formula; symmetry; theory; result
Pd2GeSi; Pmn21; DFT-PBE; formation energy -0.49 eV/atom
MoPt2-type VNi₂; -; DFT (LDA); "N(E) within ~0.2 eV of EF 0.866 states/eV per atom; average vF 3.479 10⁵ m/s"
GaAl₅Sb₆; Pmm2, orthorhombic; DFT (r2SCAN); atomic volume 29.4 Å3/atom
Zn₄TeSe₃; P4̄3m, cubic; DFT-PBEsol; atomic volume 23.7 Å3/atom